DFT results

* V solute atom at the [1-10]-axis Σ11 symmetric tilt CSL boundary on the (113) plane of fcc Rh, most energetically favourable site, 1 impurity atom per 0.84 nm²: DFT (r2SCAN) shortest V-Rh distance from the solute 2.44 Å, Bader charge of the V solute 1.29 e, Voronoi volume of the V solute 13.4 Å³